* rhombohedral MgSnAs2 (R3m): PET-OMat-S (machine-learned potential) lowest optical phonon at the zone centre (negative if imaginary) 44.78 cm⁻¹
* rhombohedral ScBi2FeO6 (R3): r²SCAN+rVV10 (remark: not the ground state) net moment 0.50 μB/atom
* tetragonal AlBP2 (P-4m2): r2SCAN meta-GGA volume 15.8 Å³/atom
* orthorhombic YScAl2O6 (Imm2): SevenNet-l3i5 (machine-learned potential) energy of formation -3.23 eV/atom
* monoclinic Pt5AgCu3Al3 (P2/m), Au substituting for Pt (Au_Pt) (next to 2 Ag, 4 Al, 4 Cu and 2 Pt), x_Au = 20%: GGA-PBE density of states within about 0.4 eV of the Fermi level 0.282 states/eV per atom
* niobium diselenide, neutral vacant Nb site (Va_Nb) in a sheet, in-plane biaxial strain ε = +2.4%, 36-atom cell, Nb-rich limit: GGA-PBE (remark: doubtful: it includes the strain energy of another functional's geometry) defect formation energy 4.81 eV
* (111)-oriented L12 VPt3 surface, slab thickness = 4.5 Å: DFT-LDA work function 5.81 eV
* InSb3Se2STe3, sheet: HSE06@PBE theoretical band gap 0.99 eV
* rhombohedral Si7C (R3): PET-OMat-S (machine-learned potential) energy of mixing from Si and C in the Ia-3 structure 46.38 meV/atom
* hexagonal cupric oxide (P63mc): DFT-LDA (remark: doubtful) energy of formation -0.61 eV/atom; vs experiment: CuO (tenorite, C2/c): formation enthalpy -157.3 kJ/mol (298 K)
* Rb2LiRhCl6 (P-3m1), (10-10) surface, 17.9 Å film: r2SCAN meta-GGA (remark: doubtful: it includes the strain energy of another functional's geometry) surface energy 0.14 J/m2
* half-Heusler MnCoSb: GGA-PBE net moment 1.00 μB/atom; vs experiment: saturation moment per atom 1.4 μB (C1b)
* trigonal NbW2MoS8 (P3m1), neutral vacant S site (Va_S) (site 7 of 8), 36-site supercell, all Δμ = 0 relative to the elemental phases: PET-OMat-S (machine-learned potential) (remark: doubtful: it includes the strain energy of another functional's geometry) defect formation energy 3.07 eV
* (100)-oriented tetragonal In3As2Sb surface (I-4m2), slab thickness = 8.8 Å: r2SCAN meta-GGA surface energy 0.50 J/m2
* monoclinic Ni2Al5 (C2/m): EAM (force field) (remark: doubtful: it relaxed to a cell whose proportions differ from the given one's by over 8%) lowest optical phonon at the zone centre (negative if imaginary) 145.1 cm⁻¹
* (100)-oriented chalcostibite copper antimony disulfide surface, slab thickness = 12.0 Å: GGA-PBEsol electron affinity 4.84 eV; vs experiment: CuSbS2 (Pnma): electron affinity 3.43 eV (XPS)
* CoPt2Ni2 (Imm2): PET-OMat-S (machine-learned potential) lowest optical phonon at the zone centre (negative if imaginary) 92.14 cm⁻¹
* rhombohedral CuScAsCl (R3m), sheet, 2-layer: DFT-LDA (remark: doubtful) work function 3.87 eV
* cubic Ta3SiC4 (P-43m): BLYP (remark: doubtful: it includes the strain energy of another functional's geometry) energy of mixing from SiC and TaC in the F-43m structure 255.9 meV/atom
* monoclinic YCI (C2/m): DFT-LDA (remark: doubtful: it includes the strain energy of another functional's geometry) energy of formation -1.11 eV/atom
* β-Li3PO4 (Pmn21), neutral P vacancy, 32-atom cell: rSCAN net spin moment of the cell 5 μB, largest spin moment on one atom 1.202 μB
* TaW (Cmmm), (010) surface, 11.6 Å film: RPBE work function 4.67 eV
* (100)-oriented orthorhombic MgZn2SeTe2 surface (Imm2), slab thickness = 4.3 Å: PBE0@PBE electron affinity 2.50 eV
* monoclinic Al5P3As2 (Cm), neutral vacant P site (Va_P) (site 3 of 3), 30-site supercell, all Δμ = 0 relative to the elemental phases: WC (remark: doubtful: it includes the strain energy of another functional's geometry) defect formation energy 3.96 eV
* (001)-oriented monoclinic CoPtSi2 surface (P21), slab thickness = 4.8 Å: GGA-PBEsol density of states within about 0.2 eV of the Fermi level 0.598 states/eV per atom
* TaNbO5 (Pmm2), Zr substituting for Ta (7-fold site), 1 in 4: GGA-PBE lattice constant a 3.864 Å, lattice constant b 7.443 Å, lattice constant c 6.305 Å, mean distance from the doped site to its 7 nearest neighbours 2.184 Å, change in volume per atom 2.037 %
* Cu2Ti3CrS8 (R-3m): GGA-PBEsol net moment 0.19 μB/atom
* (010)-oriented orthorhombic K2Au2GeSe4 surface (Fddd), slab thickness = 10.5 Å: GGA-PBE mean distance to the nearest neighbour 2.621 Å, distance between the film's outermost nuclei 9.818 Å, shortest distance between two atoms 2.401 Å
* rhombohedral Mg2CdZn2S5 (R3m): r²SCAN+SOC (remark: doubtful: it includes the strain energy of another functional's geometry) energy of formation -1.21 eV/atom
* triclinic Sn2Ge3Si3 (P1), neutral vacant Ge site (Va_Ge) (next to 2 Ge and 2 Si), 32-site supercell, all Δμ = 0 relative to the elemental phases: PET-MAD-S 1.6 (machine-learned potential) defect formation energy 2.05 eV
* FeCo2Ni (P4/mmm): DFT-LDA density of states within about 0.4 eV of the Fermi level 0.999 states/eV per atom, spin polarisation near the Fermi level -41.68 %, largest spin moment on one atom 2.555 μB
* orthorhombic CoNi3B2 (Fmm2): GGA-PBE density of states within about 0.2 eV of the Fermi level 0.726 states/eV per atom, spin polarisation near the Fermi level -15.76 %, largest spin moment on one atom 0.702 μB